Simulation summary

formula  symmetry  method  result
YNi4Al  Cmmm  DFT (r2SCAN)  unscreened free-electron (Drude) plasma energy 4.01 eV; minimum unscreened plasma energy over polarizations 3.85 eV; lowest bulk plasmon energy 14.49 eV; Q_LSP (−ε′/ε″) at 633 nm 0.41; total solar absorptance of an opaque surface 35 %; visible light transmittance of a 10 nm film 26 %
Mg5Rh4Ir  P4/mmm  DFT (r2SCAN)  unscreened free-electron (Drude) plasma energy 7.10 eV; minimum unscreened plasma energy over polarizations 6.68 eV; lowest bulk plasmon energy 15.39 eV; Q_LSP (−ε′/ε″) at 633 nm 0.64; total solar absorptance of an opaque surface 29 %; visible light transmittance of a 10 nm film 39 %
Pt6Zn5Ge  Immm  DFT (r2SCAN)  unscreened free-electron (Drude) plasma energy 6.75 eV; minimum unscreened plasma energy over polarizations 5.34 eV; lowest bulk plasmon energy 18.45 eV; Q_LSP (−ε′/ε″) at 633 nm 0.62; total solar absorptance of an opaque surface 32 %; visible light transmittance of a 10 nm film 39 %
Ba4Pd2O  I4/mmm  DFT (r2SCAN)  unscreened free-electron (Drude) plasma energy 2.82 eV; minimum unscreened plasma energy over polarizations 1.99 eV; lowest bulk plasmon energy 1.45 eV; width of the transparency window above the plasmon 0.00 eV; total solar absorptance of an opaque surface 56 %; visible light transmittance of a 10 nm film 40 %
CuAuTe2  I-42d  r2SCAN+rVV10  unscreened free-electron (Drude) plasma energy 4.75 eV; minimum unscreened plasma energy over polarizations 4.66 eV; lowest bulk plasmon energy 2.61 eV; width of the transparency window above the plasmon 0.30 eV; Q_LSP (−ε′/ε″) at 633 nm 3.2; total solar absorptance of an opaque surface 30 %
Hf2Zr2Ti3  C2/m  DFT (r2SCAN)  unscreened free-electron (Drude) plasma energy 3.03 eV; minimum unscreened plasma energy over polarizations 2.43 eV; lowest bulk plasmon energy 16.61 eV; Q_LSP (−ε′/ε″) at 633 nm 0.19; total solar absorptance of an opaque surface 38 %; visible light transmittance of a 10 nm film 20 %
VNi2B4  Immm  DFT (r2SCAN)  unscreened free-electron (Drude) plasma energy 3.63 eV; minimum unscreened plasma energy over polarizations 2.52 eV; total solar absorptance of an opaque surface 46 %; visible light transmittance of a 10 nm film 22 %; average interband contribution to Im(ε) in the 800–2500 nm range 30
Nb4AlB  P4/mcc  DFT (r2SCAN)  unscreened free-electron (Drude) plasma energy 3.20 eV; minimum unscreened plasma energy over polarizations 2.89 eV; lowest bulk plasmon energy 20.42 eV; total solar absorptance of an opaque surface 41 %; visible light transmittance of a 10 nm film 16 %; hyperbolic window width 0.00 eV
Ca2AuTe  Cmcm  r2SCAN+rVV10  unscreened free-electron (Drude) plasma energy 3.11 eV; minimum unscreened plasma energy over polarizations 0.92 eV; lowest bulk plasmon energy 1.35 eV; width of the transparency window above the plasmon 0.00 eV; total solar absorptance of an opaque surface 64 %; visible light transmittance of a 10 nm film 53 %
TaRh2Pt  P4/mmm  DFT (r2SCAN)  unscreened free-electron (Drude) plasma energy 4.71 eV; minimum unscreened plasma energy over polarizations 4.55 eV; total solar absorptance of an opaque surface 41 %; visible light transmittance of a 10 nm film 10 %; hyperbolic window width 0.00 eV; average interband contribution to Im(ε) in the 800–2500 nm range 29
YAgAu  Cmcm  DFT (r2SCAN)  unscreened free-electron (Drude) plasma energy 4.41 eV; minimum unscreened plasma energy over polarizations 4.32 eV; lowest bulk plasmon energy 10.94 eV; total solar absorptance of an opaque surface 48 %; visible light transmittance of a 10 nm film 27 %; hyperbolic window width 0.00 eV
PrIrIn5  P4/mmm  DFT (r2SCAN)  unscreened free-electron (Drude) plasma energy 4.81 eV; minimum unscreened plasma energy over polarizations 4.13 eV; lowest bulk plasmon energy 12.34 eV; total solar absorptance of an opaque surface 41 %; visible light transmittance of a 10 nm film 20 %; hyperbolic window width 0.00 eV